Simulation summary

Formula; Method; Bulk modulus B [GPa]; observed
AlAs; PBE; 67; bulk modulus 77 GPa (zincblende)